We ran r2SCAN+rVV10 on K2GeOS2 (space group C2/m) and found that its mean Bader charge (K) is 0.83 e, its mean Bader charge (Ge) is 1.83 e, its mean Bader charge (O) is -1.31 e and its mean Bader charge (S) is -1.09 e. We ran r2SCAN+U on GaNi$_2$O$_4$ (space group Fd$\bar{3}$m) and found that its mean Bader charge (Ni) is 1.40 e, its mean Bader charge (Ga) is 1.91 e and its mean Bader charge (O) is -1.18 e. When GaAu$_2$Ba$_5$ (space group I4/mcm) is calculated with r²SCAN, the mean Bader charge (Ba) is 0.98 e, the mean Bader charge (Au) is -1.43 e and the mean Bader charge (Ga) is -2.00 e. When Ga$_2$Ir$_3$Ti (space group Cmmm) is calculated with r²SCAN, the mean Bader charge (Ti) is 1.61 e, the mean Bader charge (Ir) is -1.06 e and the mean Bader charge (Ga) is 0.78 e. When FeZnI$_4$ (space group I$\bar{4}$) is calculated with r2SCAN+U+rVV10, the mean Bader charge (Zn) is 0.81 e, the mean Bader charge (Fe) is 1.03 e and the mean Bader charge (I) is -0.46 e. When In$_3$MgSc$_5$ (space group P6$_3$/mcm) is calculated with r²SCAN, the mean Bader charge (Sc) is 1.27 e and the mean Bader charge (In) is -2.46 e. When Al$_7$Sr$_2$Si (space group P$\bar{4}$m2) is calculated with r²SCAN, the mean Bader charge (Sr) is 1.35 e, the mean Bader charge (Al) is -0.15 e and the mean Bader charge (Si) is -1.65 e. We ran r²SCAN on Fe2RhIr3 (space group Cmcm) and found that its mean Bader charge (Fe) is 0.71 e, its mean Bader charge (Rh) is -0.22 e and its mean Bader charge (Ir) is -0.40 e. When Ga$_8$Zn$_2$Cu (space group C2/m) is calculated with r²SCAN, the mean Bader charge (Cu) is -0.24 e, the mean Bader charge (Zn) is 0.09 e and the mean Bader charge (Ga) is 0.01 e. When IrRuO$_4$ (space group Cmmm) is calculated with r²SCAN, the mean Bader charge (Ru) is 1.85 e, the mean Bader charge (Ir) is 1.87 e and the mean Bader charge (O) is -0.93 e. We ran r²SCAN on GaY$_2$Si (space group Amm2) and found that its mean Bader charge (Y) is 1.54 e, its mean Bader charge (Ga) is -1.37 e and its mean Bader charge (Si) is -1.70 e. We ran r²SCAN on Nb$_4$Ta$_4$Ti$_3$ (space group C2/m) and found that its mean Bader charge (Ti) is 0.97 e, its mean Bader charge (Ta) is -0.47 e and its mean Bader charge (Nb) is -0.26 e. We ran r2SCAN+rVV10 on BiAuSb (space group P2$_1$3) and found that its mean Bader charge (Au) is -0.69 e, its mean Bader charge (Bi) is 0.44 e and its mean Bader charge (Sb) is 0.26 e. When Zr$_2$InS$_4$ (space group P2/m) is calculated with r2SCAN+rVV10, the mean Bader charge (In) is 0.70 e, the mean Bader charge (Zr) is 2.06 e and the mean Bader charge (S) is -1.21 e. We ran r2SCAN+rVV10 on Sb$_3$SBr$_7$ (space group Cm) and found that its mean Bader charge (Sb) is 1.38 e, its mean Bader charge (S) is -0.80 e and its mean Bader charge (Br) is -0.48 e. When NiHfP (space group Pnma) is calculated with r²SCAN, the mean Bader charge (Hf) is 1.59 e, the mean Bader charge (Ni) is -0.25 e and the mean Bader charge (P) is -1.34 e. When PuCd$_2$O$_5$ (space group Cmcm) is calculated with r2SCAN+U, the mean Bader charge (Cd) is 1.38 e, the mean Bader charge (Pu) is 2.71 e and the mean Bader charge (O) is -1.09 e. When Sn$_3$Pd$_4$ScCa$_2$ (space group P$\bar{4}$m2) is calculated with r²SCAN, the mean Bader charge (Ca) is 1.44 e, the mean Bader charge (Sc) is 1.52 e, the mean Bader charge (Pd) is -1.07 e and the mean Bader charge (Sn) is -0.03 e. We ran r²SCAN on Cu3Au4Ga (space group Cmmm) and found that its mean Bader charge (Cu) is 0.23 e, its mean Bader charge (Au) is -0.27 e and its mean Bader charge (Ga) is 0.37 e. When Ni$_5$CeSi$_2$ (space group Immm) is calculated with r²SCAN, the mean Bader charge (Ce) is 1.50 e, the mean Bader charge (Ni) is -0.39 e and the mean Bader charge (Si) is 0.23 e. We ran r²SCAN on Ca6N3I2Br (space group P-3m1) and found that its mean Bader charge (Ca) is 1.44 e, its mean Bader charge (N) is -2.05 e, its mean Bader charge (I) is -0.82 e and its mean Bader charge (Br) is -0.85 e. When ZnIr$_4$Y$_5$ (space group P4/mmm) is calculated with r²SCAN, the mean Bader charge (Y) is 1.66 e, the mean Bader charge (Ir) is -1.80 e and the mean Bader charge (Zn) is -1.11 e. We ran r²SCAN on Zn$_3$Ni$_4$Si (space group P4/mmm) and found that its mean Bader charge (Ni) is -0.33 e, its mean Bader charge (Zn) is 0.24 e and its mean Bader charge (Si) is 0.61 e. We ran r²SCAN on AlGa$_5$Sc$_6$ (space group Immm) and found that its mean Bader charge (Sc) is 1.35 e, its mean Bader charge (Ga) is -1.40 e and its mean Bader charge (Al) is -1.10 e. We ran r²SCAN on Pt$_4$Ni$_3$Si (space group I4/mmm) and found that its mean Bader charge (Ni) is 0.39 e, its mean Bader charge (Pt) is -0.57 e and its mean Bader charge (Si) is 1.14 e. When Cd6TiO8 (space group Fm-3m) is calculated with r²SCAN, the mean Bader charge (Cd) is 1.28 e, the mean Bader charge (Ti) is 2.35 e and the mean Bader charge (O) is -1.26 e. When NiZn$_2$AsO$_6$ (space group C2/c) is calculated with r2SCAN+U, the mean Bader charge (Zn) is 1.37 e, the mean Bader charge (Ni) is 1.47 e, the mean Bader charge (As) is 2.87 e and the mean Bader charge (O) is -1.18 e. We ran r²SCAN on YSb$_5$O$_{12}$ (space group R$\bar{3}$m) and found that its mean Bader charge (Y) is 2.34 e, its mean Bader charge (Sb) is 2.68 e and its mean Bader charge (O) is -1.31 e. We ran r2SCAN+U on FeCoSb$_4$O$_{12}$ (space group Cmmm) and found that its mean Bader charge (Co) is 1.47 e, its mean Bader charge (Fe) is 1.54 e, its mean Bader charge (Sb) is 3.10 e and its mean Bader charge (O) is -1.28 e. When HgSrOSe (space group P6$_3$mc) is calculated with r²SCAN, the mean Bader charge (Sr) is 1.59 e, the mean Bader charge (Hg) is 0.50 e, the mean Bader charge (O) is -1.31 e and the mean Bader charge (Se) is -0.78 e. When AlCs$_9$O$_4$ (space group I4/mcm) is calculated with r2SCAN+rVV10, the mean Bader charge (Cs) is 0.43 e, the mean Bader charge (Al) is 2.52 e and the mean Bader charge (O) is -1.60 e. When Ag$_3$Pd$_3$Mg$_2$ (space group Pmmm) is calculated with r²SCAN, the mean Bader charge (Mg) is 1.59 e, the mean Bader charge (Pd) is -0.74 e and the mean Bader charge (Ag) is -0.32 e.